DFT results

We ran r²SCAN+rVV10 on a gain peak (mostly the C-H stretch of CH3 bonded to N) in the infrared difference spectrum (after less before, reacting groups only, field normal to the surface, 20 cm-1 line width) of the step O-SiMe3* + Sn(NMe2)4 → O-Sn(NMe2)3* + SiMe3(NMe2) (earlier: SiMe3(NMe2) binds at O-H and loses NMe2 as HNMe2) on α-cristobalite SiO2(101) with 4.9 single silanols per nm² (1.6 nm² cell) (remark: such values missed their lab check in r2SCAN+rVV10; the product may have lower forms) and found that its harmonic frequency is 2946 cm^-1.